crystal  theory  remark  Sc s-orbital share of the PDOS at E$_F$ [%]  PDOS_Sc-p(E$_F$)/ΣPDOS(E$_F$) [%]  Sc-d fraction of the projected DOS at the Fermi energy [%]  Al s-orbital share of the PDOS at E$_F$ [%]  PDOS_Al-p(E$_F$)/ΣPDOS(E$_F$) [%]  Al-d fraction of the projected DOS at the Fermi energy [%]
CsCl-type ScAl  DFT-r2SCAN  not checked against measurements  8  1  74  2  13  2